Calculated properties

According to ωB97X-D3(BJ), the TS of the ligand exchange TiF<sub>4</sub>(g) + SnCl<sub>4</sub>(g) → TiClF<sub>3</sub>(g) + SnCl<sub>3</sub>F(g) (singlet pathway, elementary step 1 of 2) has a r(Sn–F) for the bond made in the reaction of 2.06 Å and a Mayer bond order (MBO) of the Sn–F bond created during the reaction of 0.42.